HSE gives K2Li(SCN)3 in Pna21 a calculated band-gap energy of 5.67 eV. HSE gives Ru6Al5P in Immm a calculated band-gap energy of 0.00 eV. HSE predicts that CsGaCr2O8 in P-3m1 has a calculated band-gap energy of 3.87 eV. HSE predicts that KUH2Cl8 in P-1 has a calculated band-gap energy of 3.75 eV.